Calculated properties

crystal, space group, system, theory, remark, result, expt.
ordered Ga₀.₂Al₀.₈P, R3m, -, DFT-HSE06, -, calculated band-gap energy 2.2 eV, -
As₄Se₃, R3̄m, pressure: 1.5 GPa, rVV10, -, volume per atom 23 Å³ per atom, -
NaLi2YP2, P-3m1, -, MACE-MPA-0 (machine-learned potential), -, ΔEf -0.9 eV per atom, -
Al₃PAs₂, P3m1, biaxially strained by +2.4% in the (0001) plane, PET-OMat-S+D3(BJ) (machine-learned potential), -, strain energy per atom 12.82 meV atom⁻¹; average in-plane stress (tensile positive) 3.808 GPa, -
OsTi₂, P3̄m1, -, WC, -, net magnetization 0.3 μB/atom, -
Ga₂InSc₆S₃, C2/m, -, DFT-PBEsol, -, volume per atom 19 Å³ per atom, -
In₂Ba₃O₆, I4/mmm, biaxially strained by +1% in the (110) plane, r²SCAN+D3(BJ)-ATM, -, ⟨ε∞⟩ 4.233; long-wavelength index of refraction (isotropic average) 2.057, -
Ag₂Au₃Ni₃, Fmm2, -, EAM (force field), -, Voigt–Reuss–Hill shear modulus 33.90 GPa; modulus of elasticity (Hill average) 94.30 GPa; highest zone-center phonon frequency of the computed cell 212.8 cm^-1; alloy formation enthalpy from the Pmm2 parent compounds Au₃Ag and Ni₃Ag -37.77 meV atom⁻¹; Poisson's ratio (Hill) 0.391; vL (polycrystal) 3.730 km s⁻¹, -
AlGa₂InP₄, P4̄m2, biaxially strained by +0.5% in the (001) plane, GFN1-xTB (tight binding), -, strain energy per atom 0.346 meV atom⁻¹; average in-plane stress (tensile positive) 0.480 GPa, -
BiSbSe₃, Pmn2₁, -, rVV10, -, volume per atom 29 Å³ per atom, -
Ga₂O₃, R3m, biaxially strained by -0.5% in the (0001) plane, DFT-r2SCAN, -, strain along the (0001) plane normal 0.309 %, -
ZnMg₃Se₂Te₂, Amm2, -, DFT (LDA), doubtful, directionally averaged hole effective mass (harmonic mean) 0.340 m_e, -
AgAuSr, P6̄m2, -, optB88-vdW, -, ΔEf -0.6 eV per atom, -
Al₄GaPSb₄, R3m, -, DFT-r2SCAN, -, volume per atom 27 Å³ per atom, -
Li₂MgSiSe₄, I4̄2m, -, DFT (LDA), -, calculated direct band gap 2.278 eV, -
IrW, Cmmm, -, WC, -, density of states within about 0.2 eV of the Fermi energy 0.724 states/eV per atom; average electron speed at the Fermi level 4.091 10⁵ m/s, -
CsICl₂, P6₃/mmc, -, DFT-HSE06, -, calculated band-gap energy 3.6 eV, -
Al₂Co, P6̄2m, -, HISS, -, calculated band-gap energy 0.0 eV, -
WS, I4₁md, -, DFT-HSE06, -, density of states within about 0.2 eV of the Fermi energy 0.527 states/eV per atom; average electron speed at the Fermi level 5.361 10⁵ m/s, -
MgGeBi₂, I4̄2d, -, DFT-HSE06, -, ΔEf 0.0 eV per atom, -
Cs₄H₃F, I4/mmm, -, DFT-PBEsol, -, volume per atom 29 Å³ per atom, -
Hg₂ZnCdSTe₃, Amm2, -, DFT-r2SCAN, -, longest Te–neighbour distance in the first coordination sphere 2.851 angstrom, -
BaVNiP2, I-4m2, "+1.6% biaxial strain in the (110) plane, other dimensions held", SevenNet-0 (machine-learned potential), -, min. optical phonon freq. at Γ (imag. as negative) 73.70 cm^-1, -
SnY₂La, P4mm, -, DFT-PBEsol, -, density of states within about 0.2 eV of the Fermi energy 1.090 states/eV per atom; average electron speed at the Fermi level 2.803 10⁵ m/s; Voigt–Reuss–Hill shear modulus 24.63 GPa; modulus of elasticity (Hill average) 63.59 GPa; isotropically averaged Drude plasma energy 3.247 eV; free-carrier plasma energy in the ab plane 3.013 eV, -
GaN, R3m, "(0001) biaxial strain, ε∥ = +1.6%, ε⊥ = 0", DFT-PBEsol, -, calculated direct band gap 1.522 eV, unstrained GaN (P63mc): band gap 3.4 eV (bulk)
LuSeF, Cmcm, -, r²SCAN+D3(BJ)-ATM, -, volume per atom 20 Å³ per atom, -
SnZn₂Se₄, P4̄2m, -, DFT-HSE06, -, CBM effective mass 0.17 m_e, -
Zn5SeTe4, I-4m2, -, PET-OMat-S (machine-learned potential), -, ΔEf -0.5 eV per atom, -
AlScO₃, Pmn2₁, -, DFT-HSE06, -, D_calc 2.443 g/cm^3; average nearest-neighbor distance 1.775 angstrom; a 3.184 angstrom; lattice parameter b 5.052 angstrom; cell parameter along the c axis 10.13 angstrom; average nearest-neighbor distance at the 4-coordinate Sc site 1.968 angstrom, "AlScO3 (perovskite, Pnma): density 4.28 g/cm³"
Zr₃S₄Se₂, P3m1, -, rSCAN, -, calculated direct band gap 1.335 eV, -
Rb2ZrF6, Fm-3m, -, DFT-HSE06, -, ΔEf -3.5 eV per atom, -
ordered Sn₀.₆Si₀.₁Ge₀.₃, R3m, -, PBEsol+D3, doubtful: it includes the strain energy of another functional's geometry, ΔEf 0.1 eV per atom, -